| Compound | Symmetry | System | Theory | Longest distance from Ba to its first shell of neighbours [Å] | Mean transverse strain [%] |
|---|---|---|---|---|---|
| Ba2HgO2Br2 | C2/m | -1.2% uniaxial strain along [001] | DFT-r2SCAN | 2.624 | 0.321 |